Q: What does r2SCAN give for FePd4Ag (Pmmm, No. 47)?
A: The elastic modulus c11 is 215 GPa, the elastic modulus c12 is 158 GPa, the elastic modulus c13 is 109 GPa, the elastic modulus c22 is 195 GPa, the elastic modulus c23 is 156 GPa and the elastic modulus c33 is 226 GPa.

Q: What does r2SCAN give for Y2Ga3Al3 (R-3m)?
A: The elastic modulus c11 is 112 GPa, the elastic modulus c12 is 47.0 GPa, the elastic modulus c13 is 47.0 GPa, the elastic modulus c33 is 151 GPa, the elastic modulus c44 is 60.9 GPa and the elastic modulus c14 is 4.8 GPa.